Simulation summary

With r2SCAN, we obtain for Hf3NbAl2 (P-3m1) a lattice constant a of 4.795 Å and a lattice constant c of 5.740 Å.
Calculations on substitutional lead on the lithium site (Pb_Li) in tavorite-type LiNiSO4F (1 in 4) with r2SCAN yield a lattice constant a of 5.233 Å, a lattice constant b of 5.590 Å, a lattice constant c of 7.162 Å, a mean distance from the doped site to its 4 nearest neighbours of 2.488 Å and a change in volume per atom of 6.657 %.
With PBEsol, we obtain for substitutional bromine on the tellurium site (Br_Te) (next to 3 Au, 1 Sb and 2 Sn) in AuSnSbTe3 (P21/m) (1 in 12) a lattice constant a of 8.472 Å, a lattice constant b of 4.260 Å, a lattice constant c of 9.673 Å, a mean distance from the doped site to its 6 nearest neighbours of 3.446 Å and a change in volume per atom of -0.395 %.
With r2SCAN, we obtain for substitutional arsenic on the bismuth site (As_Bi) in pyroxene-type BiGaO3 (1 in 8) a lattice constant a of 5.406 Å, a lattice constant b of 5.108 Å, a lattice constant c of 9.951 Å, a mean distance from the doped site to its 4 nearest neighbours of 1.989 Å and a change in volume per atom of -1.274 %.